First-principles data

Task: estimate the DFT (r2SCAN) result for the Be–B complex (Be_Ga–B_Ga) in hexagonal gallium nitride (charge 0, Cs symmetry, local vibrational mode: the 2nd highest of 11, shared by the defect's Be and B).
Answer: isotope shift of the harmonic wavenumber (¹⁰B in place of ¹¹B at the defect's B) 5.3 cm-1

Task: estimate the DFT (r2SCAN) result for the Si–Mg complex (Si_C–Mg_Si) in 4H-silicon carbide in P6_3mc, no. 186 (4H polytype, charge +3, Cs symmetry, local vibrational mode: the 4th highest of 4, mostly of atoms other than the defect's Si, in a phonon gap) (remark: its lab check passed, but had no case like this).
Answer: isotope shift of the harmonic wavenumber (³⁰Si in place of ²⁸Si at the defect's Si) -0.5 cm-1